Computed values

Formula, Space group, System, Theory, DOS within ~0.4 eV of E_F [states/eV per atom], Spin polarization around the Fermi energy [%], Maximum site-projected spin moment [μB]
IrRh3, I4/mmm, "Mn substituting for Rh (site 1 of 2), 1 in 24", r2SCAN+rVV10, 1.117, 0.12, 3.742